DFT results

| Crystal | Functional | Remark | log10 k_des(200 °C) in s⁻¹ | log10 k_des(300 °C) in s⁻¹ | log10 k_des(400 °C) in s⁻¹ |
|---|---|---|---|---|---|
| Mo(321) with adsorbed CH3NCH2 | detailed balance with unit sticking on optB88-vdW//rev-vdW-DF2 | the same calculation in rev-vdW-DF2 missed its lab check on binding energies | -9.6 | -4.8 | -1.6 |